Simulation summary

## corundum (Al2O3), N–C complex (N_O–C_Al), charge -1, spin 1/2, about C1 symmetry, nucleus: Al with 6 O at 1.75 to 2.12 Å, 3.15 Å from the atom with the most spin
r2SCAN on HSE06 geometries results
remark: this charge is never the stable one
quadrupole coupling constant C_Q(²⁷Al): -7.89 MHz
spin-up minus spin-down electron count in the atom's Voronoi cell: 0.007 electrons

## reaction COH(a) → CO(a) + H(a) on RhSi(011) in the MnP structure with Si termination (axes b < a < c)
harmonic transition-state theory on r2SCAN+rVV10//rev-vdW-DF2 results
remark: the same calculation in rev-vdW-DF2 missed its lab check on barriers
decadic logarithm of the forward rate coefficient in s⁻¹ at 200 °C: 10.3
decadic logarithm of the forward rate coefficient in s⁻¹ at 300 °C: 10.8
decadic logarithm of the forward rate coefficient in s⁻¹ at 400 °C: 11.1
base-10 logarithm of the per-site reverse rate constant in s⁻¹ at 300 °C and unit coverages: -2.9

## CFC(O)CCO(ads) → CFCO(ads) + CCO(ads) on Cu(111)
harmonic transition-state theory on RPBE//rev-vdW-DF2 results
decadic logarithm of the forward rate coefficient in s⁻¹ at 200 °C: 7.0
decadic logarithm of the forward rate coefficient in s⁻¹ at 300 °C: 8.1
decadic logarithm of the forward rate coefficient in s⁻¹ at 400 °C: 8.9
base-10 logarithm of the per-site reverse rate constant in s⁻¹ at 300 °C and unit coverages: 8.3

## TiAl3 (space group I4/mmm), O migration by the interstitial mechanism, at the highest saddle for diffusion in three dimensions, O next to 2 Al
r2SCAN results
closest O-Al contact: 1.73 Å
d(O–nearest ideal Al site): 1.35 Å
O jump distance: 1.76 Å

## amorphous C96H54 (a-C:H, [H] = 36 at.%), reaction C=C + H2O → C(OH)-CH of one molecule with one C=C bond, lowest value found among bonds of this type
r2SCAN+rVV10 results
remark: this method missed its lab check on reaction energies; the glass is a bond-switching model
Δ_rE relative to the infinitely separated molecule and glass, negative if exoergic: -0.93 eV

## MoOBr4/Mo(110) adsorption system
optB88-vdW//rev-vdW-DF2 results
remark: the same calculation in rev-vdW-DF2 missed its lab check on binding energies; some starts fell apart, so it may be short-lived
ΔG of adsorption at 200 °C and a pressure of 10 Pa, harmonic adsorbate model: -5.06 eV
ΔG of adsorption at 300 °C and a pressure of 10 Pa, harmonic adsorbate model: -4.78 eV
ΔG of adsorption at 400 °C and a pressure of 10 Pa, harmonic adsorbate model: -4.50 eV

## m-HfO2, Sr–C complex (Sr_Hf–C_O), charge +4, at a 3-fold site of O, C1 symmetry, local vibrational mode: the 3rd highest of 4, mostly of atoms other than the defect's C
r2SCAN results
remark: its lab check passed, but had no case like this
harmonic frequency: 1089 cm-1

## vacancy-compensated Ca-doped Pca2₁ Hf0.5Zr0.5O2, Ca on 6.25% of cation sites and vacancies on 3.12% of O sites, mechanically free, single Hf15Zr15Ca2O62 SQS, monodomain, long axis as 1, polarization as 3, sign of P taken from the fluorite reference
r2SCAN+rVV10 results
remark: not checked against measurements
d33: -1.9 pm/V
d31: -0.5 pm/V
d32: -3.4 pm/V
d15: -1.8 pm/V
d24: 7.1 pm/V
piezoelectric strain coefficient d33,f of a laterally clamped film, along c: -3.22 pm/V